Simulation summary

Calculations on MoCo3 (20-23) in P-6m2, No. 187 with r2SCAN yield a surface energy σ of 2.2 J m-2. Calculations on CeNiTeO6 (1 0 3) in P42nm, No. 102 with r2SCAN+U yield a surface energy σ of 1.2 J m-2.